First-principles data

With DFT-r2SCAN, we obtain for ZrVTc (Imma) an elongation of the Wulff polyhedron of 1, a Wulff shape flatness of 1.017, an average surface energy of the equilibrium crystal shape of 2.72 J/m², a ΔEf (5 nm particle) of -0.007 eV atom⁻¹ and an equilibrium crystal shape (ECS) sphericity Ψ of 0.97.
With r2SCAN+rVV10, we obtain for orthorhombic CsYHgSe3 (Cmcm, #63) an elongation of the Wulff polyhedron of 1.14, a Wulff shape flatness of 1.25, a Wulff area ratio A_{hkl}/A_total for the dominant form of 33 %, an average surface energy of the equilibrium crystal shape of 0.44 J/m², a ΔEf (5 nm particle) of -1.352 eV atom⁻¹ and an equilibrium crystal shape (ECS) sphericity Ψ of 0.90.
With DFT-r2SCAN, we obtain for tetragonal CaLa2O2 (I4/mmm, #139) an elongation of the Wulff polyhedron of 1, a Wulff shape flatness of 1.27, an average surface energy of the equilibrium crystal shape of 0.49 J/m², a ΔEf (5 nm particle) of -2.301 eV atom⁻¹ and an equilibrium crystal shape (ECS) sphericity Ψ of 0.88.
Calculations on cubic TaO (Pm-3m, #221) with DFT-r2SCAN yield an elongation of the Wulff polyhedron of 1, a Wulff shape flatness of 1, a Wulff area ratio A_{hkl}/A_total for the dominant form of 51.5 %, an average surface energy of the equilibrium crystal shape of 2.00 J/m², a ΔEf (5 nm particle) of -1.961 eV atom⁻¹ and an equilibrium crystal shape (ECS) sphericity Ψ of 0.92.
With DFT-r2SCAN, we obtain for Cs10Mo6N15 (R-3c) an elongation of the Wulff polyhedron of 1.039, a Wulff shape flatness of 1, a Wulff area ratio A_{hkl}/A_total for the dominant form of 58 %, an average surface energy of the equilibrium crystal shape of 0.51 J/m², a ΔEf (5 nm particle) of -0.505 eV atom⁻¹ and an equilibrium crystal shape (ECS) sphericity Ψ of 0.92.
Calculations on rhombohedral TaNb2C2 (R-3m, #166) with DFT-r2SCAN yield an elongation of the Wulff polyhedron of 1, a Wulff shape flatness of 1.031, an average surface energy of the equilibrium crystal shape of 2.17 J/m², a ΔEf (5 nm particle) of -0.404 eV atom⁻¹ and an equilibrium crystal shape (ECS) sphericity Ψ of 0.84.
With DFT-r2SCAN, we obtain for hexagonal Sc6NiTe2 (P-62m, #189) an elongation of the Wulff polyhedron of 1.39, a Wulff shape flatness of 1, a Wulff area ratio A_{hkl}/A_total for the dominant form of 57 %, an average surface energy of the equilibrium crystal shape of 0.95 J/m², a ΔEf (5 nm particle) of -0.575 eV atom⁻¹ and an equilibrium crystal shape (ECS) sphericity Ψ of 0.92.
With r2SCAN+rVV10, we obtain for hexagonal PdBi (P63/mmc, #194) (remark: with most of the surface rearranged) an elongation of the Wulff polyhedron of 1.04, a Wulff shape flatness of 1, a Wulff area ratio A_{hkl}/A_total for the dominant form of 56 %, an average surface energy of the equilibrium crystal shape of 0.905 J/m², a ΔEf (5 nm particle) of -0.148 eV atom⁻¹ and an equilibrium crystal shape (ECS) sphericity Ψ of 0.95.